Simulation summary

amorphous indium titanium oxide (In:Ti = 5:1 in atomic ratio) with interstitial hydrogen (two H–In bonds (1.75 Å, 2.14 Å), first O neighbour of H at 2.20 Å, defect in the -1 charge state) was studied in r2SCAN (remark: a learned potential made the glass; this method's wavenumbers just missed their lab check), where its highest harmonic vibrational frequency of H equals 1702 cm⁻¹ and its Bader charge of the hydrogen atom equals -0.42 e.
polar orthorhombic Hf0.5Zr0.5O2 (space group Pca2_1) with 3.12% of the cations replaced by Ca and 6.25% by Ta (stress-free, one Zr15Hf14Ta2CaO64 SQS, monodomain, 1 = long axis, 3 = polarization direction with fluorite as the nonpolar reference) was studied in HSE06 (remark: not checked against measurements), where its C44 equals 92 GPa, its C55 equals 85 GPa and its C66 equals 126 GPa.
Within r²SCAN+rVV10, the reaction O-H* + ZrCp(NMe2)3 → O-Zr(C5H5)(NMe2)2* + HNMe2 (first ligand exchange) on Si(100)-2×1 saturated with coadsorbed OH and H (one pair per dimer, all OH on one side of the row) (in-plane supercell area of 1.18 nm²) (remark: this method missed its lab check on barriers; a barrierless path may exist; the saddle may be that of another motion) is found to have a barrier height above an intermediate of 0.05 eV, an ETS relative to the separated reactants of -1.07 eV, an activation barrier for the reverse reaction, starting from the adsorbed products of 0.78 eV and an overall barrier for reaction and desorption, taken as the largest uphill energy difference from any earlier to any later state of 0.31 eV.
Within PBEsol ΔSCF on r²SCAN geometries, an O atom (bonded to 2 Zr at 1.92 to 2.07 Å and 1 Ti at 2.07 Å; 3.3 Å from the defect's centre; 2.0 Å into the monoclinic ZrO2(010) from the electrode's outer plane) at Cl on O's site (2.3 Å into the monoclinic ZrO2(010) from the electrode's outer plane) in a stack of (010)-oriented monoclinic ZrO2 between two (001)-oriented TiN electrodes (remark: atoms' shifts narrowly missed their lab check; one small model of the interface; the stack has a lower, rebuilt form; includes a wider rearrangement of the stack; the stack's own moments are left out; the oxide's binding energies are probably too high) is found to have a Fermi-level-referenced O 1s binding energy (calibrated with one measured line) of 531.05 eV.
perovskite SrZrO3:Na,F (1 Na_Sr + 1 F_O per 8 f.u.) (most stable of the arrangements considered, mechanically free, symmetry Pm, pseudocubic a, b, c from shortest to longest) was studied in r²SCAN+rVV10 (remark: not checked against measurements; the cell is polar, so this may be a frozen ferroelectric's response; includes local shifts around the defects), where its ionic polarization P_ion (nominal charges) equals 2.8 μC cm⁻².
The interstitial-interstitial H–O complex in niobium (No. 229) (periodic simulation cell of 108 sites) was studied in r2SCAN (remark: not checked against measurements; only an order of magnitude, with no vibrational entropy), where its log10 of the equilibrium association constant K = [XY]/([X][Y]) in dilute solution at 100 °C (pair and free-solute concentrations per host atom) equals 1.1 and its log10 of the equilibrium association constant K = [XY]/([X][Y]) in dilute solution at 400 °C (pair and free-solute concentrations per host atom) equals 0.8.
AlI2 on the Al-terminated (10-11) surface of Ni2Al3 was studied in rev-vdW-DF2 (remark: this method missed its lab check; some starts fell apart, so it may be short-lived), where its formation energy referenced to solid Al and gas-phase HI and H2 equals -3.50 eV.
Within r2SCAN, the point defect Hf_{Si} in titanium silicon carbide (No. 194) is found to have a net Bader charge of hafnium of 0.36 e, a Hf site moment, m(Hf) of 0.18 μB, a V_rel of 7.5 Å^3, a shortest Hf-Ti interatomic distance of 2.77 angstrom and a shortest Hf-Si interatomic distance of 2.95 angstrom.
Within HSE06, Hf_{Ga}–V_{Ga} in β-gallium oxide (No. 12) (on Ga bonded to 4 O at 1.84 Å on average and Ga bonded to 4 O at 1.84 Å on average, magnetization 2 μB per cell at charge +2 and 1 μB per cell at charge +1) (remark: one charge is never the lowest (negative U); the pair isn't bound at some charges) is found to have a mass-weighted displacement ΔQ between charge states +2 and +1 of 6.89 amu^½ Å and a largest shift in atomic position between the relaxed +2 and +1 charge states of 0.68 angstrom.
Within PBEsol on r²SCAN+rVV10 geometries, an m-HfO2 (-111) slab in vacuum (P21/c, 6 cation layers) (each face with 2 H2O taken up, 2 Y-for-Hf substitution plus 1 O vacancy per 44 Å² cell, subsurface dopants in the second cation layer) (remark: the same calculation in r2SCAN+rVV10 missed its lab check) is found to have an energy change on moving Y from the middle of the film to this layer (negative if favorable) of -0.189 eV per Y.
Within PBE0-D3(BJ)//ωB97X-D3(BJ), the gas-phase dissociative electron attachment e⁻ + Co(NH2)(cod) → Co(cod)⁻ + NH2 (cod: 1,5-cyclooctadiene) (remark: not checked against measurements; a ground state's spin is unsure) is found to have a 0 K thermochemical limit for the reaction of 3.06 eV.
Within PBEsol, the band of the O-H stretch of weakly hydrogen-bonded OH bonded to Hf and Si (mixed with the O-H stretch of weakly hydrogen-bonded OH bonded to Si; one mode per cell) at the reacting site after the step O-HfBr3* + H → O-HfBr2* + HBr (earlier: HfBr4 binds at O-H and loses Br as HBr) on OH-terminated α-cristobalite SiO2(101) with 4.9 single Si-OH groups per nm² (in-plane cell area of 1.6 nm²) (remark: the product may have lower forms) is found to have an average length of the bonds undergoing the stretching vibration of 0.995 angstrom.
Within ωB97M-V//ωB97X-D3(BJ), gaseous MgCl(NEtMe) (name: chloro(ethylmethylamido)magnesium) is found to have a ΔE for cation relaxation from the neutral equilibrium structure of -0.23 eV.
Within HISS, the point defect N_{O} in zircon-type ZrSiO4 (μ_tot(q = +3) = 2 μB, μ_tot(q = +2) = 1 μB, q = +2 in a metastable atomic configuration) (remark: one charge is never the lowest (negative U); the same atoms are lower as another defect; such barriers missed their lab check, and real ones can be far lower) is found to have a Marcus barrier for electron capture in charge state +3 of 1.34 eV, a hole capture barrier Eb (classical, CCD, initial charge state q = +2) of 0.06 eV and a Marcus hole-capture barrier, q = +2 of 0.02 eV.
An O atom (bonded to 1 In and 2 Ga; 3.21 Å from the defect) at an O vacancy (charge +2; the missing O was bonded to 1 In and 2 Ga; nearest metals Ga at 1.7 Å, Ga at 2.3 Å, In at 2.5 Å, Ga at 3.0 Å and Ga at 3.2 Å) in In-Ga-O in the amorphous phase (In:Ga at. ratio 1:5) was studied in HSE06 on r²SCAN geometries (remark: such values missed their lab check; a learned potential made the glass; the sign means little, as η is near 1), where its C_Q (e²qQ/h) of ¹⁷O equals -4.78 MHz.
Within r²SCAN + transition-state theory with a kT/h prefactor, a regular silicon-silicon bond near the interface of SiO2 with (001) silicon (structural model 2) (1.9 Å into the Si from interface 1, total charge +1, reaction: Si-H-Si → Si-Si + H on a nearby anion) (remark: one path at one site in one model; the products have a lower arrangement; not checked against measurements) is found to have a log10 of the reverse-reaction rate per second with zero-point vibrational energy correction, 125 °C of 8.3 and a log10 of the reverse-reaction rate per second with zero-point vibrational energy correction, 400 °C of 10.4.
Within LAK on r²SCAN geometries, P-site-doped GaP (F-43m) with 3.9×10²⁰ Si atoms per cm³ (1.56% of that sublattice) (periodically repeated neutral dopants, lattice constants fixed at the undoped r2SCAN values, no SOC) (remark: not checked against measurements) is found to have an energy of the VBM above the Fermi level for the undoped host at the same hole concentration, assuming rigid bands of 0.132 eV and a DOS at the Fermi level in the rigid-band approximation (undoped host, same hole density) of 4.5e+21 per eV per cm³.
Fe segregated at the Σ3 (111)[1-10] symmetric tilt grain boundary in fcc Cu (A = 0.66 nm² per solute) was studied in RPBE (remark: only its sign in r2SCAN was checked against measurements), where its Rice-Wang embrittlement energy per solute atom, signed negative for embrittlers and positive for cohesion enhancers, solute at its lowest-energy site on either fracture surface equals 0.01 eV.
Within r²SCAN+rVV10, the point defect Mn_{Al} in Al4 As1 Sb3 (No. 215) (ordered phase of the alloy) is found to have a closest manganese–arsenic distance, charge state 0 of 2.49 angstrom, a Mn dopant offset from the lattice site at q = 0 of 0.14 angstrom, a closest manganese–arsenic distance, charge state -1 of 2.52 angstrom and a Mn dopant offset from the lattice site at q = -1 of 0.10 angstrom.
One impact of a neutral 50 eV Ar atom on bare TiN(100) (incident along the normal, on a line that passes 1.08 Å from N at the top and 1.12 Å from Ti 0.2 Å below the top, slab at 0 K, depths below the host's highest atom, negative above it) was studied in r²SCAN molecular dynamics (remark: one trajectory, not a mean), where its potential energy gain after 31.8 fs equals 20.35 eV, its potential energy gain after 97.5 fs equals 30.70 eV, its potential energy gain after 138 fs equals 22.06 eV, its potential energy gain after 160.3 fs equals 21.63 eV, its potential energy gain after 194.3 fs equals 21.55 eV and its potential energy gain after 236.7 fs equals 19.17 eV.
Br migration by the interstitial mechanism in TiSi2 (Cmcm) (at rest Br takes a site of Si and pushes that atom out) was studied in PBEsol on rescaled r²SCAN geometries (remark: not checked against measurements; the lowest interstitial has a host atom off its site, which may take a high barrier to reach; the small cell strains the saddle, raising its energy; the barrier for three-dimensional diffusion is at rougher settings; one hop wasn't confirmed by a DFT saddle, so a barrier may be higher; a lower path may have been missed; reaching this path from the most stable site may cost more), where its classical energy barrier to three-dimensional migration (no ZPE) equals 1.74 eV and its 3D diffusion barrier with r2SCAN zero-point correction equals 1.75 eV.
Al(CH3)3* → Al(CH3)2* + CH3* on N(CH3)2-precovered (4.3 nm⁻²) Al/Sc-terminated Al3Sc(111) (in-plane cell area 1.16 nm²) was studied in optB88-vdW//rev-vdW-DF2 (remark: the same calculation in rev-vdW-DF2 missed its lab check on clean surfaces' barriers; the surface itself rearranges; the saddle has no imaginary mode on a rigid slab; the layer rearranges into a higher form than its reference, and a lower one may exist; the barrier may be too low, as DFT didn't follow the whole path), where its Ea from the adsorbed reactant equals 1.31 eV.
gaseous La(OAc)3⁻ (doublet, anion of: tris(acetato)lanthanum) was studied in ωB97X-D3(BJ) (remark: the ion is at best metastable), where its shortest La–O bond length (central atom to ligand) equals 2.503 angstrom, its longest center-to-ligand La–O distance equals 2.546 angstrom, its smallest O–La–O bond angle equals 52 deg and its largest ∠O–La–O equals 161 deg.
Within r²SCAN+rVV10//rev-vdW-DF2, Ni adatom on Si-terminated NiSi2(111) at an Si precoverage of 7.8 nm⁻² (in-plane cell area 1.15 nm²) (remark: the same calculation in rev-vdW-DF2 missed its lab check on clean surfaces) is found to have an E_f vs. bulk Ni of -0.39 eV and an adsorption energy relative to that on the clean surface (positive = destabilized) of -0.10 eV.
C_{O}–Si_{Zr} in monoclinic zirconia (No. 14) (most favourable atomic arrangement for each defect charge) was studied in DD-r²SCAN (remark: not checked against measurements), where its relaxation volume at charge -2, Fermi level at the top of the valence band equals 12.9 Å^3, its defect relaxation volume in charge state -2 at EF = E_CBM equals 12.3 Å^3, its ∂E^f/∂ε_biax, (001) plane, tensile ε > 0, q = -2, EF = VBM equals -13 meV/% and its formation energy change per unit tensile strain under [100] uniaxial stress, q = -2, EF at the valence band maximum equals -140 meV/%.
Within optB88-vdW//rev-vdW-DF2, SiHCl3 adsorbed on Si-terminated TaSi2(10-12) precovered with 7.9 Br per nm² (1.53 nm² cell) (remark: the same calculation in rev-vdW-DF2 missed its lab check on clean surfaces; the surface itself rearranges; an adsorbed state may be short-lived; the layer has a lower arrangement that the search missed; may include a further rebuilding of the surface) is found to have an adsorption energy relative to that on the clean surface (positive = destabilized) of 0.04 eV.
Within PBEsol on r²SCAN+rVV10 geometries, a perovskite BaTiO3/BaZrO3 (111) superlattice (1 and 1 cation planes in turn, stress-free, space group Fm-3m, pseudocubic axes a ≤ b ≤ c) (remark: not checked against measurements) is found to have a mean Ti Born charge Z* parallel to a of 6.62 e, a mean titanium dynamical effective charge along the b axis of 6.62 e, a ⟨Z*cc⟩ of Ti of 6.62 e, a mean O Born charge Z* parallel to a of -3.14 e, a mean oxygen dynamical effective charge along the b axis of -3.14 e and a ⟨Z*cc⟩ of O of -3.14 e.
aqueous oxidation of an edge Si(OH)F-Si linkage in an H-terminated 10-atom Si cluster that represents the (100) surface, by peracetic acid in the presence of HF (multi-step oxidation pathway, 3 extra explicit waters, 1 mol L⁻¹ pre-associated etchant) was studied in ωB97M-V/C-PCM//B3LYP-D4 (remark: this method missed its lab check; the change with temperature is unreliable), where its common logarithm of the transition-state theory (TST) rate per bond per second with 1 molar pre-associated etchant at 80 °C equals 1.4.
Zn_Hf point defect close to the interface of amorphous HfO2 on amorphous In3GaZn2O8 (d = 2.0 Å from interface 1 into a-HfO2, local coordination 8 × O) was studied in HSE06 (remark: one site in one model), where its total spin magnetic moment (q = +1) equals 1 μB, its d(Zn–O), shortest bond of the Zn atom, q = +1 equals 1.863 angstrom, its intrinsic atomic orbital (IAO) partial charge of Zn in charge state +1 equals 1.49 e and its Hirshfeld spin population of the most spin-polarized atom, O, charge state +1 equals 0.47 μB.
Fe migration by the vacancy mechanism in TiC (Fm-3m) (on Ti's site, paired with a vacancy of Ti) was studied in PBEsol on r²SCAN geometries (remark: not checked against measurements), where its solute–vacancy binding enthalpy at 0 K (positive when the pair is bound) equals 0.77 eV.
Within ωB97X-D3(BJ), the transition state of the gas-phase protolysis Ni(CH2CHCH2)Cp + HBr → NiCpBr + CH3CHCH2 (on the S = 0 spin surface) is found to have a breaking nickel–carbon bond distance of 1.93 angstrom, a breaking-bond Ni-C MBO of 1.70, a breaking hydrogen–bromine bond distance of 1.98 angstrom, a breaking-bond H-Br MBO of 0.40, a Ni-Br distance (forming bond) of 3.49 angstrom and a Mayer bond order of the developing nickel–bromine bond of 0.08.
A surface Ti atom (bonded to 5 O, and to O of the adsorbate; 0.6 Å below the adsorbate-free surface's top heavy atom) beside intact adsorbed AlMe2(OiPr) on bare anatase-phase TiO2 (101) substrate (0.86 nm⁻² coverage) was studied in r²SCAN ΔSCF on r²SCAN+rVV10 geometries (remark: its lab check passed, but had no case like this; less sure for a transition metal in a compound), where its Ti 2p3/2 core-level shift excluding final-state screening, relative to the same line of the substrate equals -0.06 eV.